Simulation summary

We ran r2SCAN+rVV10 on rock salt-type GaN:Y (50% of cations) (stress-free, one quasi-random Ga24Y24N48 cell) (remark: this method missed its lab check) and found that its ΔE vs. wurtzite (B4) is 230.5 meV per formula unit.
When tetragonal (P42/nmc) ZrO2 with Sc on 12.5% of the cation sites and F on 6.25% of the anion sites (stress-free, one quasi-random Zr28Sc4O60F4 cell) is calculated with hybrid DFT (HSE06) (remark: not checked against measurements; the tetragonal cell is distorted, and is tetragonal only on average), the calculated bandgap energy (counting any defect levels) is 5.84 eV.
When a free-standing 0.64 nm thick (0001) film of Ru (P63/mmc) (3 atomic layers, with 7.9 Cl atoms/nm² adsorbed in an ordered layer on the top face) is calculated with DFT (r2SCAN) (remark: not checked against measurements; the adsorbed atoms are so close that they probably repel and overlap), the surface binding energy per adsorbed Cl atom with respect to ½ Cl2 (negative if favourable, not ZPE-corrected) is -1.70 eV.
We ran RPA@PBEsol//r2SCAN+rVV10 on NH3 adsorbate on θ-TaN(0001) with 100% NH occupancy of the next N layer sites (coverage 1.12 per nm², intact) (remark: not checked against measurements; an idealized termination) and found that its E_slab+ads − E_slab − E_ads,free is -0.15 eV.
When the ligand transfer F* + Zn(CH3)2 → CH3* + ZnF(CH3), which hands CH3 to a top Hf atom (originally bonded to 5 F and 1 O) on amorphous HfO2 with 6.7 F per nm² (1.19 nm² cell) is calculated with r2SCAN+rVV10 (remark: one patch of a glass that a learned potential made; the surface is metastable, as it has a lower form), the ZPE(TS) − ZPE(adsorbed state) is -0.05 eV, the ΔZPE of the transition state relative to the separated reactants is 0.01 eV, the ZPE correction to E_ads before reaction is 0.05 eV and the ZPVE correction to ΔE_rxn (separated products relative to separated reactants) is 0.00 eV.
We ran LAK on r2SCAN geometries on an H atom (neighbours Ga at 1.69 Å (which has 3 O), Ga at 1.82 Å (2 O); nearest O at 2.59 and 2.74 Å) at an O vacancy holding one H (charge -1; as H on metal; the missing O was bonded to 2 Ga and 1 Zn; nearest metals Ga at 1.7 Å, Ga at 1.8 Å, Zn at 3.1 Å, Zn at 3.3 Å and In at 3.4 Å) in amorphous InGaZnO4 of low density (5.24 g/cm³) (remark: such values missed their lab check, which had only other elements; a learned potential made the glass; metals trap two of the electrons, and in HSE06 such forms are almost never as stable as charge +1) and found that its C_Q(²H) is 0.059 MHz and its EFG tensor asymmetry is 0.36.
We ran ωB97M-V//ωB97X-D3(BJ) on the gas-phase dissociation SiMe2(NHSiMe3)⁺ → SiMe2 + NHSiMe3⁺ (rearranged) (remark: not checked against measurements) and found that its ΔE_diss(0 K) is 3.90 eV.
We ran r2SCAN+rVV10//rev-vdW-DF2 on the reaction SiC* → C* + Si* on Si-terminated NiSi2(111) (remark: not checked against measurements) and found that its surface reaction energy ΔE, each adsorbate in its own cell is 0.53 eV.